the reaction Ni(iPr-dad)* + O* → Ni* + CH3CH(CH3)NCH(O)CHNCH(CH3)CH3* on Ni(111), iPr-dad: 1,4-diisopropyl-1,4-diazabutadiene
functional: r2SCAN+rVV10//rev-vdW-DF2
remark: the same calculation in rev-vdW-DF2 missed its lab check; the saddle is only one stage's, and another may be higher; DFT didn't follow the whole path
ΔE‡ from the separately adsorbed reactants: 1.78 eV

α-cristobalite SiO2(101) with 4.9 single silanols per nm², C atom (in C10H10LaO3; bonded to H, 2 C and La; C-C 1.41 to 1.42 Å, C-La 2.83 Å; one of 5 alike) of the adsorbed product of the step O-La(C5H5)2* + O3 → O-La(C5H5)(C5H5O3)* (earlier: LaCp3 binds at O-H and loses Cp as CpH), coverage 0.61 per nm²
functional: r2SCAN ΔSCF on r2SCAN+rVV10 geometries
remark: not checked against measurements; the product may have lower forms
core-level C 1s binding-energy shift (relative to C bonded to H, 2 C and La in gaseous LaCp3): -0.37 eV
initial-state part of the C 1s shift (relative to C bonded to H, 2 C and La in gaseous LaCp3): 0.15 eV
final-state (screening) part of the C 1s shift (relative to C bonded to H, 2 C and La in gaseous LaCp3): -0.52 eV

fluorinated (001) surface of monoclinic HfO₂ with a bridging F coverage of 7.6 nm⁻², surface Hf atom (bonded to 4 O and 2 F, and to Cl of the adsorbate; 1.0 Å below the adsorbate-free surface's top heavy atom) beside intact adsorbed TiCl4, at a coverage of 0.95/nm²
functional: PBEsol ΔSCF on r2SCAN+rVV10 geometries
remark: its lab check passed, but had no case like this; one of several forms of this termination; the surface is metastable, as it has a lower form; its calibration, in a metal, may not carry over; less sure for a transition metal in a compound
Hf 4f7/2 BE (vs. E_vac of the adsorbate-free surface, one-point calibration to experiment): 22.20 eV

pristine Cu(100) after an uptake of 3.9 Cl atoms nm⁻², recoil ejection of Cu from the surface, outward normal recoil of Cu (8 Cu-Cu, 1 Cu-Cl surface bonds, depth 1.69 Å below the top atom), cell area 1.01 nm², 0 K
functional: r2SCAN molecular dynamics
remark: not checked against measurements
estimated asymptotic outward kinetic energy of Cu for an initial recoil energy of 5.417 eV: 0.03 eV
estimated asymptotic outward kinetic energy of Cu for an initial recoil energy of 5.715 eV: 0.37 eV
estimated asymptotic outward kinetic energy of Cu for an initial recoil energy of 6.438 eV: 1.12 eV

C on O's site with added H near the interface of amorphous HfO2 on amorphous InGaZnO4, 0.9 Å into the amorphous InGaZnO4 from interface 1
functional: HSE06 hybrid DFT
remark: one site in one model; includes a wider rearrangement of the stack; an unsure charge correction; not checked against measurements
E_b (positive if bound) vs. interstitial H 5.8 Å into amorphous InGaZnO₄, E_F at the conduction band minimum of amorphous InGaZnO₄: -0.87 eV

bare (110)-oriented tantalum surface, surface Ta atom (bonded to H and 10 Ta; level with the adsorbate-free surface's top heavy atom; one of 4 alike) beside reacted SiH4 (split into SiH (on Ta) and 3 × H (on Ta)), at a coverage of 0.81/nm²
functional: r2SCAN on r2SCAN+rVV10 geometries
remark: other products may be lower
ground-state partial charge on Ta from Bader analysis: 0.05 e
Bader charge of Ta with the core hole (hole charge included): -0.65 e
initial-state ΔBE(Ta 4f7/2) range across like atoms (max − min): 0.09 eV

an O vacancy near the interface of SiO2 on Si(001), 5.9 Å into the amorphous SiO2 from interface 1, total charge 0, reaction: Si-Si + a free H atom → Si• + H-Si, or a bridge of H
functional: HSE06 hybrid DFT
remark: one path at one site in one model; an end point may not be fully relaxed; may include a change elsewhere in the stack; the path dips below its start; not checked against measurements
E_initial (ref. neutral site + isolated H atom): 0.06 eV

hydroxylated β-Ga2O3(010), with 5.8 terminal OH and 5.8 bridging OH per nm², N atom (in C11H25HfN3; bonded to H, 2 C and Hf; donating an H bond to O) of reacted HfCp(NMe2)3 (turned into C11H25HfN3 (with H2 from the slab, on O)), coverage 0.73 per nm²
functional: PBEsol ΔSCF on r2SCAN+rVV10 geometries
remark: not checked against measurements; other products may be lower
N 1s binding-energy shift relative to gas-phase HfCp(NMe2)3 (N bonded to 2 C and Hf), averaged over 3 atoms of this kind: 1.85 eV